First-principles data

- Heusler TmAg2In: r2SCAN meta-GGA mean atoms-in-molecules (AIM) basin volume for Tm 15.6 Å3, mean atoms-in-molecules (AIM) basin volume for Ag 22.0 Å3, mean atoms-in-molecules (AIM) basin volume for In 21.8 Å3
- hexagonal La(OH)<sub>3</sub>: r2SCAN meta-GGA elastic constant C<sub>11</sub> 89.4 GPa, elastic constant C<sub>12</sub> 38.7 GPa, elastic constant C<sub>13</sub> 46.9 GPa, elastic constant C<sub>33</sub> 145 GPa, elastic constant C<sub>44</sub> 11.3 GPa
- PbB<sub>2</sub>S<sub>4</sub> (#14): r2SCAN meta-GGA zz component of the Pb electric-field-gradient tensor in its principal axis system 16.0 ×10²¹ V/m², quadrupole asymmetry parameter for lead 0.38
- IrGe<sub>4</sub> (#68): r2SCAN meta-GGA zz component of the Ge electric-field-gradient tensor in its principal axis system -5.32 ×10²¹ V/m², quadrupole asymmetry parameter for germanium 0.72, Ge quadrupolar coupling magnitude 25.2 MHz, highest-frequency Ge NQR line 4.02 MHz
- MgNiAu<sub>6</sub> (#123): r2SCAN meta-GGA mean atoms-in-molecules (AIM) basin volume for Mg 5.5 Å3, mean atoms-in-molecules (AIM) basin volume for Ni 11.8 Å3, mean atoms-in-molecules (AIM) basin volume for Au 19.1 Å3
- MnPt<sub>6</sub>Ga (#123): r2SCAN meta-GGA mean atoms-in-molecules (AIM) basin volume for Mn 9.6 Å3, mean atoms-in-molecules (AIM) basin volume for Pt 16.6 Å3, mean atoms-in-molecules (AIM) basin volume for Ga 10.2 Å3
- Rb<sub>2</sub>VF<sub>4</sub> (#139): r2SCAN+U d<sub>NN</sub>(V–F) 2.09 Å, d<sub>NN</sub>(Rb–F) 2.80 Å
- CsMgI<sub>3</sub> (#194): r2SCAN+rVV10 hull distance 0.0 meV per atom, E<sub>coh</sub> 2.87 eV per atom, crystallographic density D<sub>x</sub> 4.46 g/cc, formation energy E<sub>f</sub> calculated with spin–orbit coupling (SOC) -1.462 eV per atom
- C<sub>6</sub>H<sub>14</sub>AgClN<sub>2</sub>O<sub>4</sub> (#11): r2SCAN+rVV10 elastic constant C<sub>11</sub> 32.1 GPa, elastic constant C<sub>12</sub> 14.2 GPa, elastic constant C<sub>13</sub> 6.1 GPa, elastic constant C<sub>22</sub> 39.3 GPa, elastic constant C<sub>23</sub> 12.4 GPa, elastic constant C<sub>33</sub> 25.9 GPa
- Mg<sub>3</sub>Pd<sub>2</sub>Al (#227): r2SCAN meta-GGA absorptive part of the interband relative permittivity at 3 eV 10, absorptive part of the interband relative permittivity at 5 eV 3.7
- Tb (#229): r2SCAN meta-GGA ε<sub>1</sub> at 633 nm 0.87, imaginary permittivity ε″ at 633 nm 13
- La<sub>5</sub>Pt<sub>2</sub>In (#140): r2SCAN meta-GGA zz component of the In electric-field-gradient tensor in its principal axis system -3.34 ×10²¹ V/m², quadrupole asymmetry parameter for indium 0.00, In quadrupolar coupling magnitude 62.4 MHz, highest-frequency In NQR line 10.4 MHz
- ScGaAl (#194): r2SCAN meta-GGA wavelength at the reflectance minimum 500 nm, reflectance at the dip 47 %
- La<sub>3</sub>Cu<sub>2</sub> (#127): r2SCAN meta-GGA CIELAB lightness L* 85, colour parameter a* -1, yellowness (b*) 9, C* (CIELAB color) 9
- NiPt<sub>2</sub>Cu<sub>2</sub> (#12): r2SCAN meta-GGA elastic constant C<sub>44</sub> 81.7 GPa, elastic constant C<sub>55</sub> 55.7 GPa, elastic constant C<sub>66</sub> 91.3 GPa, elastic constant C<sub>15</sub> 38.4 GPa, elastic constant C<sub>25</sub> -5.1 GPa, elastic constant C<sub>35</sub> -20.9 GPa
- La<sub>2</sub>Ag<sub>15</sub>In<sub>2</sub> (#166): r2SCAN meta-GGA unscreened intraband plasma energy 3.94 eV, minimum unscreened plasma energy over polarizations 3.80 eV, position of the lowest plasmon resonance 8.25 eV, plasmonic quality factor −ε<sub>1</sub>/ε<sub>2</sub> at 633 nm 1.2, fraction of incident sunlight absorbed by an opaque specimen 27 %, visible light transmittance of a 10 nm film 38 %